Simulation summary

Compound	Symmetry	System	Method	Result
Co2Au2In3Al3	Pm	-2.4% biaxial strain in the (001) plane	DFT-LDA	energy relative to the unstrained cell 11.09 meV/atom; mean in-plane stress, positive in tension -4.256 GPa
TiSi2O6	C2	+1.5% biaxial strain in the (001) plane, other dimensions held	GGA-PBE	lowest optical phonon at the zone centre (negative if imaginary) 71.38 cm⁻¹